Simulation summary

With GGA-PBEsol, we obtain for Sc2InAlN4 (P4/mmm) (remark: without LO-TO splitting) a maximum zone-center phonon frequency (no LO-TO splitting) of 741 cm⁻¹.
With GGA-PBEsol, we obtain for zincblende aluminium phosphide (F-43m, no. 216) (under uniaxial strain of +3% in the [001] direction, other dimensions fixed) a nearest-neighbor distance averaged over all atoms of 2.391 Å, a min. P–1NN distance of 2.391 Å and a maximum first-shell P–neighbour separation r_max of 2.391 Å.